Calculated properties

Crystal; Case; Functional; Remark; Result
a single Ge adatom on bare α-quartz SiO2(0001), closed by siloxane bridges; -; HSE06//r²SCAN+rVV10; the same calculation in r2SCAN+rVV10 missed its lab check on barriers; "E_d (hopping, easiest direction) 0.109 eV; E_d (hopping, second easiest direction) 0.119 eV"
CF3COOH on clean monoclinic HfO2(-111); coverage 0.76 per nm², intact; r²SCAN+rVV10; "not checked against measurements; at best metastable, as a reacted form is lower in r2SCAN+rVV10; a bond of the surface opens"; E_slab+ads − E_slab − E_ads,free -2.32 eV
gaseous PdCl2(tmeda)⁻; doublet, anion of: dichloro(tetramethylethylenediamine)palladium; ωB97X-D3(BJ); -; "centre-to-ligand Pd–Cl distance 2.483 Å; centre-to-ligand Pd–N distance 2.346 Å; ∠Cl–Pd–Cl 107 °; smallest ∠(Cl–Pd–N) 88 °; maximum Cl–Pd–N valence angle 163 °; ∠N–Pd–N 78 °"
dissociation of adsorbed CH3CNCH2 into adsorbed CH3C and CH2N on the (101) surface of θ-CuAl2, Al/Cu-terminated; -; harmonic transition-state theory on rev-vdW-DF2; "this method missed its lab check on barriers; a lower minimum than the products' lies just after the saddle"; log10 of the reverse rate constant in s⁻¹ at 300 °C, per site at unit coverages 3.6
α-Al2O3; germanium substitutional on aluminum neighboring a native oxygen interstitial, charge 0, spin 1/2, about C1 symmetry, nucleus: O with 1 Ge at 1.84 Å, 1 O at 1.85 Å and 2 Al at 1.90 to 2.02 Å, part of the defect, 1.85 Å from the atom with the most spin; DFT-HSE06; this charge is never the stable one; "¹⁷O principal hyperfine coupling constant (smallest in magnitude) 7.95 MHz; oxygen-17 hyperfine interaction tensor eigenvalue with the middle absolute value 9.64 MHz; ¹⁷O A-tensor eigenvalue of largest magnitude -223 MHz; core contribution to the ¹⁷O Fermi contact term 66.1 MHz"
Y grain-boundary diffusion in fcc Rh along the Σ5 (210)[001] symmetric tilt boundary; -; RPBE; the same calculation in r2SCAN missed its lab check; "energy of substitutional Y relative to the lowest-energy Y configuration there 0.50 eV; ΔE(Y_Rh–V_Rh) vs. the lowest-energy Y configuration there 0.00 eV; energy of interstitial or interstitialcy Y above the most favourable Y configuration there 1.40 eV"
reaction Sc(MeCp)3* → Sc(MeCp)2* + (MeCp)* on Al/Sc-terminated Al3Sc(111) precovered with 2.0 (MeCp) per nm²; 2.03 nm² cell; harmonic transition-state theory on optB88-vdW//rev-vdW-DF2; "the same calculation in rev-vdW-DF2 missed its lab check on clean surfaces' barriers; the surface itself rearranges; the barrier may be too high, as the path starts above the reactants' lowest state; the layer rearranges into a higher form than its reference, and a lower one may exist; no saddle, and the path may rise further; may be too fast, as any rise to the separated fragments isn't counted"; "log10(k_f/s⁻¹) at 200 °C 7.2; log10(k_f/s⁻¹) at 300 °C 8.0; log10(k_f/s⁻¹) at 400 °C 8.6"
amorphous Al3O3N network; one Ne atom, at one cell's lowest site, centred 2.18 Å from the nearest atom of the undisturbed glass, closest contact Ne to Al 2.27 Å; r²SCAN+rVV10; "not checked against measurements; a learned potential made the glass"; "solution energy (relative to the free gas, negative if bound) 0.60 eV; change in zero-point energy on dissolution 0.04 eV"